K3SbS4 in I-43m, (001) surface, 11.5 Å film by PET-OMAD-S (machine-learned potential) => surface energy per unit area 0.23 J m-2
(11-20)-oriented CuSrP surface in P63/mmc, 6.2 Å film by PET-OMAD-S (machine-learned potential) => surface energy per unit area 1.06 J m-2
(001)-oriented cubic strontium disilicide surface, 6.5 Å film by r2SCAN+D4 => surface energy per unit area 1.00 J m-2
(100)-oriented PbMg surface in Pmma, 8.0 Å film by GGA-PBE (remark: doubtful: it includes the strain energy of another functional's geometry) => surface energy per unit area 0.37 J m-2
(100)-oriented ordered CdSe0.4Te0.6 surface in I-4m2, 6.7 Å film by PBEsol+D3 (remark: doubtful: it includes the strain energy of another functional's geometry) => surface energy per unit area 0.49 J m-2
LiInAsCl in R3m, (11-20) surface, 6.3 Å film by PBE+D4 (remark: doubtful: it includes the strain energy of another functional's geometry) => surface energy per unit area 0.49 J m-2
fluorite-type CoSi2 in Fm-3m, (110) surface, 3.8 Å film by GGA-PBE (remark: doubtful: it includes the strain energy of another functional's geometry) => surface energy per unit area 1.57 J m-2
(001)-oriented FeB-type hafnium monosilicide surface, 10.3 Å film by LDA => surface energy per unit area 2.71 J m-2
(11-20)-oriented InGa2AsSb2 surface in P3m1, 8.6 Å film by PET-MAD-S 1.6 (machine-learned potential) => surface energy per unit area 0.45 J m-2
(010)-oriented ordered Ta0.75Nb0.25 surface in Cmmm, 4.7 Å film by PET-OMAD-S (machine-learned potential) => surface energy per unit area 2.45 J m-2
(10-10)-oriented wurtzite indium mononitride surface, 9.2 Å film by r²SCAN (remark: doubtful: it includes the strain energy of another functional's geometry) => surface energy per unit area 1.44 J m-2
(11-20)-oriented TiVCN surface in R3m, 8.8 Å film by LDA (remark: doubtful: it includes the strain energy of another functional's geometry) => surface energy per unit area 3.26 J m-2